DFT results

At the transition-state theory on HSE06-D3(BJ)//r2SCAN+rVV10 level, the reaction O-H* + Ru(tmm)(CO)3 → O-Ru(CO)3(tmm·H)* (Ru(tmm)(CO)3 = tricarbonyl(trimethylenemethane)ruthenium) at a full inhibitor layer of pivalic acid (bound by tBuCOOH + OH* → C5H9O2* + H2O; 2.8 per nm²), less one molecule per cell, on amorphous SiO2 with 4.1 OH per nm² (1.45 nm² cell, gas at 10 Pa) (remark: not checked against measurements; an unconfirmed saddle; one patch of a glass that a learned potential made; the slab has a lower form; with estimated vibrations) shows an Arrhenius activation energy referenced to the adsorbed state at 250 °C of 1.61 eV, a log10 of the first-order rate constant for reaction of the adsorbed species, in s⁻¹, at 250 °C of -2.7, a common logarithm of the rate coefficient for the reverse process (per second) at 250 °C of 1.2 and a log10 of the site-normalised forward rate (s⁻¹) at 250 °C, reverse step neglected of -9.9.